DFT results

## Hf₅Mo₅Ge₆ [P321, trigonal], neutral Hf vacancy (15-fold site), 32 atoms per supercell, pure elements as reference
LDA results
remark: doubtful: it includes the strain energy of another functional's geometry
formation energy: 2.89 eV

## ScGaAl₂N₄ [Cmmm, orthorhombic], neutral Sc vacancy, 32 atoms per supercell, pure elements as reference
r2SCAN results
formation energy: 8.60 eV

## CaRh₄P₃ [P4/mmm, tetragonal], neutral Rh vacancy, 32 atoms per supercell, pure elements as reference
PBEsol results
formation energy: 1.83 eV

## HfTi3O8 [Cm], neutral O vacancy (site 5 of 8), 36-atom cell, from the pure elements
SevenNet-0 (machine-learned potential) results
formation energy: 5.37 eV

## TiMnO₄ [P2₁/c, monoclinic], neutral Ti vacancy, 36 atoms per supercell, pure elements as reference
rMS-RPBEl results
remark: doubtful: it includes the strain energy of another functional's geometry
formation energy: 13.54 eV

## Pb₈Se₃Te₅ [P2/m, monoclinic], neutral Pb vacancy (site 3 of 5), 32 atoms per supercell, pure elements as reference
r2SCAN results
formation energy: 2.29 eV

## Pb2SSe [Cm], neutral Pb vacancy (site 2 of 6), 36-atom cell, from the pure elements
r2SCAN results
formation energy: 2.50 eV

## Ta₄Mo₃Ir [Pmmm, orthorhombic], neutral Ta vacancy (next to 8 Mo), 32 atoms per supercell, pure elements as reference
PBEsol results
formation energy: 5.20 eV